Computed values

r2SCAN gives P at a vacancy trap on the Al sublattice of Ni3Al [Pm-3m] (remark: not checked against measurements; run without spin, though r2SCAN would give the crystal moments) a log10 of the vacancies per host atom needed to trap half of the P (100 °C) of -53.0, a log10 of the vacancies per host atom needed to trap half of the P (400 °C) of -30.3 and a log10 of the vacancies per host atom needed to trap half of the P (800 °C) of -19.8.
RPBE on rescaled r²SCAN geometries predicts that P trapped at a vacancy of Co in CoSi2 [Fm-3m] (remark: not checked against measurements) has a log10 of the vacancies per host atom needed to trap half of the P (100 °C) of -21.1, a log10 of the vacancies per host atom needed to trap half of the P (400 °C) of -11.7 and a log10 of the vacancies per host atom needed to trap half of the P (800 °C) of -7.3.